- Ni3Sn-type InSc3: r²SCAN mean E_vac for a set of vacancies 1.78 eV
- orthorhombic Ge4Sc2Ta3 [Pnma, orthorhombic]: r²SCAN mean E_vac for a set of vacancies 2.21 eV
- rhombohedral Nb2Ru2Ti3 [R-3m, rhombohedral]: r²SCAN mean E_vac for a set of vacancies 1.91 eV
- Sc4Cu7Be [P-3m1]: r²SCAN mean E_vac for a set of vacancies 1.19 eV
- cubic GaGe7Nb8Rh8 [F-43m, cubic]: r²SCAN mean E_vac for a set of vacancies 2.22 eV
- L10 CuNi: r²SCAN mean E_vac for a set of vacancies 1.41 eV
- Ta4Co8Ga3Al [P4/mmm]: r²SCAN mean E_vac for a set of vacancies 1.77 eV
- tetragonal Cu4MgSc4Zn [P4/m, tetragonal]: r²SCAN mean E_vac for a set of vacancies 1.38 eV
- tetragonal AlZr3 [I4/mmm, tetragonal]: r²SCAN mean E_vac for a set of vacancies 2.03 eV
- orthorhombic AlFeHf [Imma, orthorhombic]: r²SCAN mean E_vac for a set of vacancies 2.68 eV
- orthorhombic Ba2NbSi2 [Ibam, orthorhombic]: r²SCAN+rVV10 mean E_vac for a set of vacancies 2.32 eV
- orthorhombic AlFeNb [Imma, orthorhombic]: r²SCAN mean E_vac for a set of vacancies 2.68 eV
- cubic CoMn [Pm-3m, cubic]: r²SCAN mean E_vac for a set of vacancies 2.39 eV
- Zr2Co3Si [R-3m]: r²SCAN mean E_vac for a set of vacancies 1.92 eV
- NbFe2 [Fd-3m]: r²SCAN mean E_vac for a set of vacancies 2.64 eV
- cubic BeCo8Ga3Ta3W [Pm-3m, cubic]: r²SCAN mean E_vac for a set of vacancies 1.68 eV